First-principles data

crystal, space group, method, bulk modulus [GPa]
ordered Ba₂SrAl₀.₅Ga₀.₅O, "I4/mmm, No. 139", DFT (r2SCAN), 37
PtNiAl3, P21/m, PET-OMat-S (machine-learned potential), 140
TeSO₄, "Ima2, No. 46", MACE-MPA-0 (machine-learned potential), 34
MgPt4Pd4, I4/mmm, EAM (force field), 190
ordered Mg₀.₅Zn₀.₂₅Cd₀.₂₅S₀.₇₅Se₀.₂₅, "Amm2, No. 38", MACE-MPA-0 (machine-learned potential), 53
CaRhZn, "Pnma, No. 62", DFT-PBEsol, 85
ordered Ba₀.₂₅Sr₀.₇₅Se₀.₂₅Te₀.₇₅, "Amm2, No. 38", PET-OMAD-S (machine-learned potential), 35
IrRhZnSi, "F4̄3m, No. 216", PET-MAD-S 1.6 (machine-learned potential), 227
Ca₂Pd₅PtAl₄, "Cmmm, No. 65", DFT-PBEsol, 123
La₂Pd₂Sn, "P4/mbm, No. 127", DFT-PBEsol, 85
Na₂HfI₆, "R3̄, No. 148", PET-OMat-S+D3(BJ) (machine-learned potential), 13
TaTi2Cr3P3, Amm2, PET-OMat-S (machine-learned potential), 210
ordered Sn₁.₅Ge₁.₅Cl₈, "P1, No. 1", rVV10, 14
ordered Ta₂.₇₅Nb₀.₂₅Se₁₂I, "P2, No. 3", DFT-PBEsol, 23
Na₂LaSbTe₂S₂, "P2/m, No. 10", hybrid DFT (HSE06), 33
NbRu2RhAl2, P4mm, DFT-PBEsol, 221